TaWRu₃Co₃ [No. 99] | LDA | volume: 12.5 Å³ per atom
Nb₃Al₅As [No. 5] | r²SCAN | volume: 16.4 Å³ per atom
CdLu₂SiO₆ [No. 148] | AM05 | energy of formation: -2.72 eV per atom
YSeI [Pmmn], on the lattice of YSI | r2SCAN+rVV10 | calculated band gap: 2.45 eV
SnHg₂TeSSe [No. 4], at 3 GPa | HSE06 | calculated band gap: 0.00 eV
ScTiW₄ [No. 216] | r²SCAN | volume: 17.7 Å³ per atom
PbCdSnSe₃ [No. 156], on the lattice of PbCdSnS3 | PET-OMAD-S (machine-learned potential) (remark: without LO-TO splitting) | top optical phonon: 195 cm⁻¹
Pt₃C [No. 167] | HSE06 | density of states within about 0.4 eV of the Fermi level: 0.351 states/eV per atom | highest zone-centre vibration of the computed cell: 534.0 cm⁻¹
SrMgPtGe₂ [No. 119] | PBEsol | elastic constant C33: 152.2 GPa | elastic constant C44: 53.37 GPa | Drude plasma energy (mean over directions): 4.210 eV | Drude plasma energy (in the basal plane): 4.397 eV | Drude plasma energy (along c): 3.806 eV | resistivity times mean free path, ρλ (mean over directions): 19.10 10⁻¹⁶ Ω m²
tungsten(VI) sulfide [No. 130] | HISS | volume: 25.4 Å³ per atom
CsBe₄P₃ [No. 123] | GAM | bulk modulus: 54 GPa
MgTiIrAl [No. 216] | LDA | calculated smallest direct gap: 1.259 eV
AuPd [Pmmn] | PBEsol | volume: 15.7 Å³ per atom
Cu₂InGaTe₄ [No. 121], +1.5% biaxial strain in the (001) plane | r²SCAN | volume: 29.1 Å³ per atom
MgZn₂S₂Te [No. 44], -0.8% uniaxial strain along [100] | PBEsol | volume: 23.1 Å³ per atom
Zr3AuAl3Si2 [P-62m] | PET-OMat-S (machine-learned potential) | shear modulus (Hill average): 27.65 GPa | Young's modulus (Hill average): 77.20 GPa | elastic constant C11: 146.5 GPa | elastic constant C12: 129.4 GPa | elastic constant C13: 93.84 GPa | elastic constant C33: 187.7 GPa